Calculated properties

compound & symmetry & case & theory & nearest-neighbor distance averaged over K atoms [Å] & nearest-neighbor distance averaged over Cs atoms [Å] \\
\hline
KCsCAs2 & Cm & superlattice, 1/1 stacking & HSE06 hybrid DFT & 3.057 & 3.349 \\